Simulation summary

Formula	Space group	Case	Theory	Remark	Result
substitutional Re on the Zr site in freestanding 1T-ZrS2 monolayer	-	-	DFT-HSE06	such sites, shapes and spins missed their lab check	Bader charge of the Re atom in charge state -2 0.95 e
Mo3Si (molybdenum silicide)	Pm-3n	silicon-site vacancy (V_{Si})	DFT-r2SCAN	this method missed its lab check on diffusion in compounds	activation energy for migration 4.62 eV; sum of defect formation energy and migration barrier, stoichiometric crystal at 300 °C 7.64 eV; migration barrier Em (reference: lowest metastable intermediate on the minimum-energy path) 3.76 eV
Si(100)-(2×1), with one F on each dimer atom	-	etch step (*Si)2(*SiF)Si• + HCl(g) → (*Si)2(*SiF)SiCl + H(g) (the dangling bond taking Cl from HCl), 1.18 nm² cell	transition-state theory on HSE06-D3(BJ)//r²SCAN+rVV10 with a ωB97M-V cluster correction	r2SCAN+rVV10 missed its lab check on barriers; semilocal DFT tends to lower or remove radicals' barriers	log10(r/s⁻¹) for barrier crossing per vacant site from the gas at 1 Torr and 25 °C -8.9; log10(r/s⁻¹) for barrier crossing per vacant site from the gas at 1 Torr and 250 °C -3.3; log10(r/s⁻¹) for barrier crossing per vacant site from the gas at 1 Torr and 600 °C -0.1; base-10 logarithm of the first-order rate constant in s⁻¹ for reaction of the adsorbed reactant at 25 °C -3.5; base-10 logarithm of the first-order rate constant in s⁻¹ for reaction of the adsorbed reactant at 250 °C 3.8; base-10 logarithm of the first-order rate constant in s⁻¹ for reaction of the adsorbed reactant at 600 °C 7.7
zinc-blende AlAs	F-43m	Si on Al's site, charge +1, no free-carrier scattering, 1e20 defects/cm³	HSE06 (partly with r²SCAN force constants) + T-matrix and Boltzmann transport	the same calculation in r2SCAN missed its lab check on dopants that give free carriers; the defect's scattering is probably a little low	LTC at room temperature with the defect modelled solely by changes in interatomic force constants 74.3 W m-1 K-1
carbon (C)	No. 227	substitutional manganese, q = -1, without phonon-carrier scattering	r²SCAN + T-matrix and Boltzmann transport	this method missed its lab check on dopants that give free carriers; rough, as it's largely extrapolated to long waves	lattice part of the thermal conductivity at room temperature with 1 × 10²¹ defects per cm³ 194 W m-1 K-1
AlCp adsorbed on Al/Ir-terminated IrAl(110)	-	-	r²SCAN+rVV10//rev-vdW-DF2	the same calculation in rev-vdW-DF2 missed its lab check	formation energy (against AlCp(g)) -3.92 eV; formation energy E_f with respect to solid aluminum and gaseous CH4 and H2 3.82 eV
Al2O3 on (0001) GaN	-	O atom (bonded to 2 Al at 1.69 to 1.71 Å with an angle of 98°; 2.9 Å from the defect's centre; 5.1 Å into the amorphous Al2O3 from the interface at the Ga face (0001) of GaN) at an O vacancy (charge +2; 4.8 Å into the amorphous Al2O3 from the interface at the Ga face (0001) of GaN) in a stack	r²SCAN ΔSCF on HSE06 geometries	atoms' shifts narrowly missed their lab check; one small model of the interface; the glass has partly ordered; includes a wider rearrangement of the stack	O 1s binding energy shift with respect to the same atom without the defect -0.45 eV
RhSi (rhodium silicide)	P2_13	Rh excess of 0.2 at.%	r²SCAN + transition-state theory with r²SCAN vibrations	this method missed its lab check on diffusion in compounds; a lower path may exist	activation energy for net-transport (non-tracer) diffusion of whole formula units at 300 °C 0.72 eV; log10 of the mass-transport (not tracer) diffusion coefficient of whole formula units in cm²/s at 100 °C -18.3; log10 of the mass-transport (not tracer) diffusion coefficient of whole formula units in cm²/s at 300 °C -14.4; log10 of the mass-transport (not tracer) diffusion coefficient of whole formula units in cm²/s at 400 °C -13.5; pre-exponential factor of the net-transport (non-tracer) diffusion coefficient of whole formula units 9e-09 cm²/s; formula-unit diffusion activation volume for net mass transport, not tracer diffusion -0.21 atomic volumes
YPdIn	P-62m	r2SCAN structure	DFT-PBEsol	-	Fermi velocity averaged over the Fermi surface 4.30 ×10⁵ m/s
surface-bound Mo(NH3)Cl5 on (001)-oriented, Mo/N-terminated beta-phase Mo2N	-	-	optB88-vdW//rev-vdW-DF2	the same calculation in rev-vdW-DF2 missed its lab check; some starts fell apart, so it may be short-lived	reaction energy to form it from solid molybdenum and gaseous HCl, NH3 and H2 -7.26 eV
amorphous In-Ga oxide (In:Ga = 1:5)	-	Ga atom (bonded to 4 O at 1.81 to 1.92 Å), defect-free, quenched sample 1	DFT-r2SCAN	such values missed their lab check; a learned potential made the glass	⁷¹Ga quadrupolar coupling constant C_Q 24.2 MHz; EFG asymmetry parameter η 0.71
B2H6 + clean bixbyite Y2O3(111) system	-	coverage 0.52 per nm², reacted: split into BH4 (on Y) and BH2 (on O), 2 B-H bonds opened	ωB97M-V//r²SCAN+rVV10	not checked against measurements; other products may be lower	reaction energy for chemisorption from the gas, with reaction at the surface (negative = exothermic) -3.03 eV
Mg-substituted GaN (P63mc, Ga-site dopant fraction 6.25%, dopant concentration 2.7×10²¹ cm⁻³)	-	periodic dopants in charge state q = 0, undoped lattice parameters from r2SCAN, w/o SOC	TASK on r²SCAN geometries	not checked against measurements	Fermi energy measured down from the top of the valence band in the dopant-free host with as many holes and a uniform neutralizing background 0.273 eV
gas-phase reaction cyclo[C(CH3)(SiH3)CHCHCHCH] → cyclo[C(CH2)CHCHCHCH] + SiH4	-	-	optB88-vdW//PBE0-D3(BJ)	not checked against measurements	molar enthalpy of reaction at 298 K 99.5 kJ/mol
second transition state in the aqueous cleavage of the Si-Br bond of SiH3-Br by water	-	3 further explicit waters, in pure water, associative path; at this point: Si-Br breaks and H transfer	B3LYP-D4/C-PCM	-	Si–Br distance to the leaving group 3.118 Å; imag. freq. (abs. value) 498 1/cm
ZrAl	Cmcm	stoichiometric crystal	PBEsol + transition-state theory with r²SCAN vibrations	the same calculation in r2SCAN missed its lab check on diffusion in compounds; a lower path may exist	Arrhenius activation energy of the b-axis net-transport diffusion coefficient (not the tracer one) of Zr at 300 °C 4.41 eV; base-10 logarithm of the net-transport diffusion coefficient of zirconium along [010], as distinct from its tracer value, in cm²/s at 100 °C -59.7; base-10 logarithm of the net-transport diffusion coefficient of zirconium along [010], as distinct from its tracer value, in cm²/s at 300 °C -38.9; base-10 logarithm of the net-transport diffusion coefficient of zirconium along [010], as distinct from its tracer value, in cm²/s at 400 °C -33.2
inward diffusion of O at the Al/Co-terminated CoAl(110) surface	-	the most weakly bound atom of an adsorbed layer of 10.3 O atoms/nm² (7 per cell), with the others left on the surface, from its most stable site on the surface to that up to 2.15 Å deep	r²SCAN+rVV10 on rescaled rev-vdW-DF2 geometries	not checked against measurements; the slab may have a lower magnetic state; magnetic, but relaxed without spin	effective barrier for the overall process, ZPE not included 1.46 eV
uncovered (111) face of CoSi2 with a terminal silicon–cobalt–silicon trilayer	-	C atom (bonded to H and 2 C, and to Co of the surface; one of 2 alike) of intact adsorbed CpH, coverage = 0.91/nm2	r²SCAN on r²SCAN+rVV10 geometries	-	Bader effective charge of carbon in the ground state -0.18 e; Bader atomic charge q(C) in the core-hole final state, hole charge counted -1.23 e; Bader electrons gained by the adsorbate upon core-hole creation (overestimates the charge transfer) 0.79
a Si dangling bond (backed by two N and one O) near the interface of Si4O5N2 on Si(001)	-	1.9 Å into the amorphous Si4O5N2 from interface 1, total charge 0, reaction: Si-H + HF → Si-F + H2	RPBE + transition-state theory with a kT/h prefactor	one path at one site in one model; not checked against measurements	base-10 logarithm of the zero-point-corrected forward rate in s⁻¹ at 125 °C -7.1; base-10 logarithm of the zero-point-corrected forward rate in s⁻¹ at 400 °C 1.3; common logarithm of the zero-point-corrected back-reaction rate in s⁻¹ at 125 °C -20.9; common logarithm of the zero-point-corrected back-reaction rate in s⁻¹ at 400 °C -6.8
substrate-free HfO2 film 6 cation layers thick, cut parallel to the (010) plane of the antipolar Pbca crystal	-	planes indexed in a 10.0 × 5.2 × 5.0 Å lattice, strained by -3% along both in-plane axes, bare surfaces	one-shot HSE06 on r²SCAN+rVV10 orbitals and geometries	this method missed its lab check; the k-mesh can miss a band edge	ionisation potential from the bulk valence band maximum averaged over the two faces 8.94 eV
fluorinated (0001)-oriented alpha-phase Al2O3, fluorine areal density 15.3×10¹⁴ cm⁻²	-	reaction Al* + 3 F* + 3 SiCl4(g) → Al vacancy + AlCl3(g) + 3 SiFCl3(g) at a top Al atom (originally bonded to 3 O and 3 F), 1.37 nm² slab cell	rev-vdW-DF2//r²SCAN+rVV10	r2SCAN+rVV10 missed its lab check on which materials etch	overall reaction energy per removed atom 3.29 eV
(001)-oriented CuCl2 surface	-	reaction CuH2* → Cu vacancy + CuH2(g) at a top Cu atom (originally bonded to 4 Cl), 1.67 nm² slab cell	HSE06-D3(BJ)//r²SCAN+rVV10	not checked against measurements; a lower magnetic state may exist; a state may be metastable; an electron also moves, which the equation doesn't show; electrons also move or pair; includes a rearrangement of the surface; its electronic state is in doubt	etch product desorption energy 4.44 eV
amorphous WO3 with 4.1 OH per nm² (a model of tungsten's native oxide)	-	reaction O-H* + Mo(C6H6)2 → O-Mo(C6H6)(C6H6·H)*, 1.46 nm² cell	HSE06-D3(BJ)//r²SCAN+rVV10	not checked against measurements; a structure isn't fully relaxed; its electronic state is in doubt; one patch of a glass that a learned potential made	reaction energy from the separated reactants to the adsorbed products -1.02 eV
reaction [Cu(H2O)4]⁺ + CO3²⁻ ⇌ [Cu(CO3)(H2O)2]⁻ + 2 H2O in aqueous solution	-	ligand, in any protonation state: carbonate	PBE0-D3(BJ)/SMD//B3LYP-D4 with no outer waters	the same calculation in ωB97M-V/SMD missed its lab check; the method's mean absolute error on like measurements is 8.8 log units	log stability constant (log₁₀ K) at 25 °C 13.5
wurtzite AlN	P63mc	Ta on Al's site, charge +2, no free-carrier scattering, 1e20 defects/cm³	HSE06 (partly with r²SCAN force constants) + T-matrix and Boltzmann transport	the same calculation in r2SCAN missed its lab check on dopants that give free carriers; the defect's scattering is probably a little low	average defect scattering rate of 2 THz phonons from the force-constant difference alone 0.38 ns⁻¹; average defect scattering rate of 3 THz phonons from the force-constant difference alone 2.1 ns⁻¹; average defect scattering rate of 4 THz phonons from the force-constant difference alone 6.8 ns⁻¹; average defect scattering rate of 6 THz phonons from the force-constant difference alone 43 ns⁻¹; average defect scattering rate of 8 THz phonons from the force-constant difference alone 55 ns⁻¹; average defect scattering rate of 12 THz phonons from the force-constant difference alone 59 ns⁻¹
PF2* ⟶ PF* + F* at the Ni-terminated (100) facet of δ-phase Ni2Si (lattice constants b < a < c)	-	-	r²SCAN+rVV10//rev-vdW-DF2	the same calculation in rev-vdW-DF2 missed its lab check	Ea from the adsorbed reactant 1.06 eV
ZrO2 with the monoclinic P21/c structure and 9.38% cationic substitution by Ce	-	relaxed lattice parameters and positions (zero stress), one Zr29Ce3O64 SQS, no configurational averaging	r²SCAN+rVV10	-	Ce effective coordination number 6.7; mean bond distance of Ce to its bonded neighbours 2.254 Å; Zr effective coordination number 6.7; mean bond distance of Zr to its bonded neighbours 2.147 Å; O effective coordination number 3.4; mean bond distance of O to its bonded neighbours 2.155 Å
amorphous In-Ga-Zn oxide (In:Ga:Zn = 1:3:6)	-	Ga atom (bonded to 4 O; 3.89 Å from the defect) at interstitial H (charge -1; as H on metal; nearest metals Zn at 1.6 Å, Zn at 1.7 Å, Ga at 2.3 Å, Zn at 2.9 Å and Zn at 3.0 Å)	HSE06 on r²SCAN geometries	such values missed their lab check; a learned potential made the glass; usually not the lowest form at this charge; the sign means little, as η is near 1	⁷¹Ga quadrupolar coupling constant C_Q -23.2 MHz
In–N hydrolysis (cluster: InCl2(H2O)-NH2, model for: InN, reagent and solvent: water)	-	model with 3 extra explicit waters, bond hydrolysis in pure water	LC-ωPBE-D3(BJ)/SMD//B3LYP-D4	this method missed its lab check; includes the metal's uptake of water; the metal may hold too few waters	ΔGRC relative to isolated reactants (T = 25 °C) -4.4 kJ/mol; ΔG(separated reactants → TS) at 25 °C for In–N rupture 51.3 kJ/mol; relative Gibbs energy of the post-reaction complex (25 °C, separated reactants as zero) 15.4 kJ/mol
perovskite BaTiO3 with 2 Sn for Ti in 8 formula units	-	one quasi-random cell, stress-free, space group Cm, pseudocubic axes a ≤ b ≤ c	r²SCAN+rVV10	not checked against measurements; the cell is polar, so this may be a frozen ferroelectric's response; includes local shifts around the defects	ionic polarization P_ion (nominal charges) 18.1 μC cm⁻²
zincite (ZnO)	-	vanadium on the zinc site, 1×10²⁰ cm⁻³ of defects in the +3 charge state, neglecting phonon-carrier scattering	HSE06 (partly with r²SCAN force constants) + T-matrix and Boltzmann transport	the same calculation in r2SCAN missed its lab check on dopants that give free carriers; the defect's scattering is probably a little low; the longest shear waves are probably too slow	avg. phonon-defect relaxation rate 1/τ_def (f = 0.5 THz) 0.10 ns⁻¹; avg. phonon-defect relaxation rate 1/τ_def (f = 1 THz) 1.1 ns⁻¹
gaseous CS	-	name: carbon monosulfide	B2GP-PLYP-D3(BJ)//ωB97X-D3(BJ)	spin-contaminated	first vertical ionization energy 11.52 eV; adiabatic IE 11.43 eV